Simulation summary

According to r²SCAN, Sn4 Sr1 (space group Cmcm) has a magnetic moment of 0.00 μ_B/atom.

According to r2SCAN+rVV10, Cs4Te2Se3S (space group Pm) has a magnetic moment of 0.00 μ_B/atom.